First-principles data

Au₄Ga₃ in I4/mmm, no. 139; r2SCAN; average QTAIM charge of Au: -0.49 e; average QTAIM charge of Ga: 0.65 e
ordered YSb₀.₈As₀.₂ in I4/mmm, no. 139; r2SCAN+rVV10; average QTAIM charge of Y: 1.75 e; average QTAIM charge of Sb: -1.73 e; average QTAIM charge of As: -1.86 e